With DFT-PBEsol, we obtain for Y3GaO6 (R3) an incompressibility of 152 GPa.

Calculations on Ga₄AlAs₃Sb₂ (R3m) with DFT-r2SCAN yield a volume per atom of 25.2 Å3/atom.

With DFT-PBEsol, we obtain for PtBiTe (Pmn2₁) (remark: without LO-TO splitting) a highest-frequency Γ mode without LO–TO splitting of 165 cm-1.

Calculations on LaNiAl (P-62m) with MN12-L yield a computed band gap of 0.00 eV. In the lab, LaNiAl (phase not stated) shows a band gap of 0 eV (a metal, no gap).

Calculations on MgYPdAg (F-43m) with DFT-HSE06 yield a formation energy of -0.61 eV per atom.

With HISS, we obtain for zinc-blende BeS a computed min. direct gap of 7.471 eV.

With B3LYP, we obtain for Mg₃Cd₂HgSe₆ (P3m1) (using the Mg₃Cd₂HgS₆ cell parameters) a computed min. direct gap of 2.196 eV.

Calculations on C40 CrSi₂ ((0001) plane strained biaxially by -1%) with revM11 yield a computed min. direct gap of 6.315 eV. Experiment gives unstrained CrSi2 (P6222) a smallest direct gap of 0.67 eV (optical absorption).

Calculations on TiAuIn₂ (P4/mmm) (under uniaxial strain of -3.6% in the [001] direction, other dimensions fixed) with DFT-PBEsol yield a DOS near EF (about ±0.2 eV) of 0.509 states/eV per atom, an average Fermi velocity of 4.413 10⁵ m/s, a strain energy per atom of 13.16 meV/atom and a uniaxial stress (tension positive) of -6.491 GPa.

Calculations on Al₅P₂As₂Sb (R3m) with DFT-PBEsol yield a volume per atom of 23.0 Å3/atom.

Calculations on Y₆Ge₃Se₂S (C2/m) with DFT-r2SCAN yield a DOS near EF (about ±0.4 eV) of 0.216 states/eV per atom.

With DFT-r2SCAN, we obtain for VMo2AlC2 (P63/mmc) (on the lattice of TiMo2AlC2) a ⟨dNN⟩ of 2.230 angstrom and a mean bond length between the V site and its 6 nearest neighbours of 2.112 angstrom.

With DFT-PBEsol, we obtain for KNa₂BN₂ (I4/mmm) a computed band gap of 1.91 eV.

Calculations on Pb₄SSe₂Te (P2/m) with DFT-PBEsol yield an incompressibility of 52 GPa.

Calculations on InTe (C2/m) with HSE06+D3(BJ) (remark: without LO-TO splitting) yield a highest-frequency Γ mode without LO–TO splitting of 215 cm-1.

With DFT-PBEsol, we obtain for CdHg₂Zn₃S₆ (P3m1) a softest optical mode frequency at q = 0 (negative if unstable) of 20.19 cm-1 and a κ_lat ⊥ c at 300 K of 2.137 W/(m·K).

With DFT-PBEsol, we obtain for Ag₂CuAl (Pmmm) an incompressibility of 125 GPa.

Calculations on NbCoMo₄ (Cmmm) with r²SCAN+rVV10 yield a DOS near EF (about ±0.2 eV) of 0.815 states/eV per atom, a spin polarization near EF of 15.22 % and a maximum local spin moment of 1.920 μB.

Calculations on W₂B₃ (Imm2) with DFT-PBEsol yield a volume per atom of 9.6 Å3/atom.

With DFT-HSE06, we obtain for LuScCu₂O₂Se₂ (P4mm) a computed band gap of 2.23 eV.

Calculations on In₄PAsSb₂ (Pmm2) with PET-OMat-S (machine-learned potential) yield a softest optical mode frequency at q = 0 (negative if unstable) of 33.90 cm-1, an average lattice thermal conductivity at 300 K of 7.957 W/(m·K) and a κl,avg (300 K, no isotope scattering) of 7.981 W/(m·K).

With DFT-PBEsol, we obtain for KNaSe (P4/nmm) a formation energy of -1.09 eV per atom.

Calculations on Fr2CaZnI6 (P-3m1) with PET-MAD-S 1.6 (machine-learned potential) yield a modulus of rigidity (Hill average) of 6.54 GPa, an E_VRH of 16.41 GPa, an elastic stiffness constant C11 of 24.99 GPa, an elastic stiffness constant C12 of 7.59 GPa, an elastic stiffness constant C13 of 2.83 GPa and an elastic stiffness constant C33 of 23.93 GPa.

Calculations on Ti₆CO₂ (P-31m) with MS1 yield a computed band gap of 0.00 eV.